Computed values

Within r2SCAN, the Ag_Zn-F_O associate in zincite (zinc(II) oxide) (charge 0) is found to have a Bader charge of Zn (mean over 2 atoms 3.9 Å from the defect's centre) of 1.27 e, a Bader charge of O (one atom 4.0 Å from the defect's centre) of -1.27 e, a Bader charge of O (one atom 4.1 Å from the defect's centre) of -1.27 e and a Bader charge of Zn (mean over 2 atoms 4.2 Å from the defect's centre) of 1.27 e.